DFT results

When a Cl atom (bonded to 2 Zn of the surface) of reacted Cl2 (split into Cl (on Zn) and Cl (on O and Zn)) on bare amorphous InGaZnO4 (coverage 0.86 per nm²) is calculated with r2SCAN ΔSCF on r2SCAN+rVV10 geometries (remark: its lab check passed, but had no case like this; one small patch, and a learned potential made the glass; other products may be lower), the core-level Cl 2p3/2 binding energy (from the vacuum level of the adsorbate-free surface, calibrated to one measured line) is 205.02 eV.
When the reaction O-SiHCl2* + H → O-SiCl2* + H2 (hydrogen abstraction by a radical; following O-H* + SiHCl3 → O-SiHCl2* + HCl; the grafted Si is bonded to one O of the surface) on α-cristobalite SiO2(101) with 4.9 single silanols per nm² (1.63 nm² cell) is calculated with rev-vdW-DF2//r2SCAN+rVV10 (remark: not checked against measurements), the reaction energy (from the separated reactants to the separated products) is -0.75 eV, the reaction energy (from the separated reactants to the adsorbed products, before desorption) is -0.82 eV and the desorption energy of the gaseous product is 0.08 eV.
When the gas-phase dissociative electron attachment e⁻ + TaOBr → TaBr + O⁻ is calculated with ωB97M-V//ωB97X-D3(BJ) (remark: not checked against measurements; a ground state's spin is unsure), the thermochemical threshold energy at 0 K is 6.26 eV.
When the etch step (*Si)Si(OH)3 + H2O(g) → *SiH + Si(OH)4(g) (H2O breaking the last Si-Si back bond) on H-terminated Si(111) with one H per top-layer Si atom (lateral cell area of 1.15 nm²) is calculated with HSE06-D3(BJ)//r2SCAN+rVV10 (remark: not checked against measurements; the reference surface relaxed to a lower form), the adsorption energy before reaction (negative if bound) is -0.46 eV, the reaction energy (from the separated reactants to the separated products) is -0.62 eV, the reaction energy (from the separated reactants to the adsorbed products, before desorption) is -0.94 eV and the desorption energy of the gaseous product is 0.32 eV.